DFT results

α-AuSe (started as C2/m (form 2)) was studied in PBE+D3(BJ), where its density of states within about 0.2 eV of the Fermi energy equals 0.172 states/eV per atom and its relative energy E_rel vs. the C2/m (form 1) polymorph equals 11.49 meV per atom.

Within r²SCAN, ordered Ta0.5Nb0.5Co2 (F-43m) is found to have a density of states within about 0.2 eV of the Fermi energy of 0.729 states/eV per atom, a degree of spin polarisation around E_F of 13.81 % and a maximum site-projected spin moment of 1.466 Bohr magnetons.

CrNiC2O6 (R-3) was studied in vdW-DF-cx, where its density of states within about 0.2 eV of the Fermi energy equals 0.494 states/eV per atom, its degree of spin polarisation around E_F equals 100 % and its maximum site-projected spin moment equals 3.266 Bohr magnetons.

Within PBE, Ti2NbN3 (Immm) (+0.75% uniaxial strain along [100]) is found to have a density of states within about 0.2 eV of the Fermi energy of 0.441 states/eV per atom, an energy relative to the unstrained structure of 0.600 meV per atom and a uniaxial stress (+ tensile, − compressive) of 2.741 GPa.

Sb (Im-3m) was studied in revPBE, where its density of states within about 0.2 eV of the Fermi energy equals 0.646 states/eV per atom and its ⟨v_F⟩ equals 13.82 10⁵ m/s.

L12-ordered Fe3Pt was studied in WC, where its density of states within about 0.2 eV of the Fermi energy equals 1.149 states/eV per atom, its ⟨v_F⟩ equals 3.082 10⁵ m/s, its degree of spin polarisation around E_F equals -54.29 % and its maximum site-projected spin moment equals 2.727 Bohr magnetons. In the lab, it shows an ordered moment of 2.7 μB (ordered fcc, for Fe).

Within optB88-vdW, B1 LaAs (+1.5% uniaxial strain along [110]) (remark: doubtful) is found to have a density of states within about 0.2 eV of the Fermi energy of 0.102 states/eV per atom.

NaPt3C (P6/mmm) was studied in r²SCAN, where its density of states within about 0.2 eV of the Fermi energy equals 0.197 states/eV per atom.

La3Mn3Al2C2 (P-4m2) (at 8 GPa) was studied in LDA, where its density of states within about 0.2 eV of the Fermi energy equals 0.851 states/eV per atom, its degree of spin polarisation around E_F equals -6.66 % and its maximum site-projected spin moment equals 2.708 Bohr magnetons.

L12 LaPb3 (Pm-3m) was studied in PBE+D3 (remark: doubtful), where its density of states within about 0.2 eV of the Fermi energy equals 0.622 states/eV per atom and its ⟨v_F⟩ equals 5.329 10⁵ m/s.

TaV2CN2 (Amm2) (-0.8% biaxial strain in the (001) plane) was studied in r²SCAN, where its density of states within about 0.2 eV of the Fermi energy equals 0.577 states/eV per atom, its energy relative to the unstrained structure equals 3.069 meV per atom and its average of the two in-plane principal stresses (tension taken as positive) equals -6.353 GPa.

Within rSCAN, a sheet of LaYTe6 is found to have a density of states within about 0.2 eV of the Fermi energy of 0.196 states/eV per atom.